Simulation summary

a-InGaZnO₄ (cooling rate 3 K/ps), Zn atom (neighbours O at 1.91, 2.06 and 2.18 Å; H at 1.66 Å; nearest metal Zn at 2.74 Å; 1.61 Å from the defect) at an O vacancy holding one H (charge +1; as H on metal; the missing O was bonded to 2 Ga and 2 Zn; nearest metals Zn at 1.6 Å, Zn at 2.2 Å, Ga at 2.3 Å, Ga at 2.6 Å and Ga at 3.5 Å); r2SCAN (remark: such values missed their lab check; a learned potential made the glass); C_Q(⁶⁷Zn) -28.9 MHz; asymmetry parameter of the nuclear quadrupole interaction 0.68